Task: estimate the PBE0-D3(BJ) result for the gas-phase reaction CH2CHC(O)CHCHCCH → CH2CHCO + CHCHCCH (remark: not checked against measurements).
Answer: reaction enthalpy Δ_rH at T = 298 K 387.4 kJ mol⁻¹ and ΔS_rxn (298 K, 1 bar) 196 J/(mol K)

Task: estimate the ωB97M(2)//PBE0-D3(BJ) result for the gas-phase reaction SbH2(NEt2) → SbH3 + EtN=CHMe (remark: not checked against measurements).
Answer: reaction enthalpy ΔH_r at T = 298 K 51.6 kJ mol⁻¹

Task: estimate the PBE0-D3(BJ)//ωB97X-D3(BJ) result for the ligand-exchange channel of the gas-phase ZrCl4 + SiH3N(CH3)2 reaction leading to Zr(N(CH3)2)Cl3 + SiH3Cl (remark: not checked against measurements).
Answer: enthalpy change of the reaction at 298 K 15.9 kJ mol⁻¹

Task: estimate the PBE0-D3(BJ)//ωB97X-D3(BJ) result for the gas-phase oxidative addition Ru(chd)(CO)2 + HCl → RuH(chd)Cl(CO)2 (chd: 1,3-cyclohexadiene) (remark: the same calculation in ωB97M-V missed its lab check on transition metals' reaction enthalpies; the path may end in a higher isomer of the product).
Answer: enthalpy change of the reaction at 298 K -94.5 kJ mol⁻¹

Task: estimate the PBE0-D3(BJ) result for the gas-phase reaction V(NHtBu)4 → V(NH2)(NHtBu)3 + Me2C=CH2 (remark: not checked against measurements).
Answer: reaction enthalpy ΔH_r at T = 298 K 81.3 kJ mol⁻¹ and ΔS_rxn at 298 K and 1 bar 196 J/(mol K)

Task: estimate the CCSD(T)//PBE0-D3(BJ) result for the gas-phase reaction ZrCp2Cl2 + HF → ZrCp2FCl + HCl (remark: not checked against measurements).
Answer: reaction enthalpy ΔH_r at T = 298 K -2.2 kJ mol⁻¹

Q: What does PW6B95-D3(BJ)//ωB97X-D3(BJ) give for the gas-phase ligand exchange WH2Cp2 + Zn(C2H5)2 → WH(C2H5)Cp2 + ZnH(C2H5) (remark: not checked against measurements)?
A: The enthalpy change of the reaction at 298 K is 41.1 kJ mol⁻¹.

Task: estimate the ωB97M-V//PBE0-D3(BJ) result for the gas-phase reaction Al(CH3CH(CH2)CH3)I2 → AlHI2 + CH3C(CH2)CH3 (remark: this method missed its lab check).
Answer: reaction enthalpy Δ_rH at T = 298 K 116.7 kJ mol⁻¹